Calculated properties

Crystal	Symmetry	System	Functional	Average DOS within approximately ±0.2 eV of the Fermi level [states/eV per atom]
ScAuZnIn	#216	(110) slab, 11.7 Å film	MVS	0.382